* otherwise H-covered Si(001)-2×1, band of the bend of GeH bonded to Ge and two Si (2 modes per cell) at the reacting site after the step SnH4(g) → SnH3* + H* (at the two atoms of one dimer (bare Ge and bare Ge)), 2.4 nm² cell: rev-vdW-DF2 (remark: the product may have lower forms) harmonic vibrational frequency (intensity-weighted average) 539 cm⁻¹
* α-cristobalite SiO₂(101) with a single-silanol density of 4.9 nm⁻², band of the Hf-N stretch of N bonded to two C and Hf (mixed with the rock of CH3 bonded to N; one mode per cell) at the reacting site before the step O-Hf(C5H5)(NMe2)2* → O-HfH(C5H5)(NMe2)* + MeN=CH2 (earlier: HfCp(NMe2)3 binds at O-H and loses NMe2 as HNMe2), cell area 1.6 nm²: r²SCAN+rVV10 (remark: such values missed their lab check in r2SCAN+rVV10) harmonic normal-mode frequency 546 cm⁻¹, harmonic freq. (deuterated, H → D) 484 cm⁻¹